## amorphous Al2O3 with 7.2 OH groups/nm², surface Al atom (bonded to 4 O, and to F of the adsorbate; 2.4 Å below the adsorbate-free surface's top heavy atom) beside intact adsorbed MoF6, 0.90 nm⁻² coverage
r²SCAN ΔSCF on r²SCAN+rVV10 geometries results
remark: its lab check passed, but had no case like this; one small patch, and a learned potential made the glass; the surface is metastable, as it has a lower form; includes a rearrangement of the slab; at best metastable, as a reacted form is lower; a bond of the surface opens
Al 2p3/2 chemical shift referenced to the substrate's own Al 2p3/2 line: 1.00 eV
initial-state contribution to the substrate-referenced aluminum 2p3/2 binding-energy shift: 0.85 eV
Al 2p3/2 core-level shift from the substrate line (final-state part only): 0.15 eV